Simulation summary

formula  space group  system  theory  remark  result
Sn3Sr  Pm-3m  -  PBE+D3(BJ)  doubtful  mean density of states in a window of roughly ±0.2 eV centred on EF 0.342 states/eV per atom; average electron speed at the Fermi level 5.173 10⁵ m/s
Sc2PCl3  P4/mmm  -  PBE  -  mean density of states in a window of roughly ±0.2 eV centred on EF 0.329 states/eV per atom; Hill shear modulus 35.57 GPa; Hill-averaged Young's modulus 89.40 GPa; c11 136.0 GPa; c12 25.57 GPa; c13 11.27 GPa
TiHfB2  Pmc2_1  +2% [100] uniaxial strain  rSCAN  -  mean density of states in a window of roughly ±0.2 eV centred on EF 0.448 states/eV per atom
NiTiZr2Si4  Pm  -  PBE  -  mean density of states in a window of roughly ±0.2 eV centred on EF 0.501 states/eV per atom; Hill shear modulus 48.26 GPa; Hill-averaged Young's modulus 129.9 GPa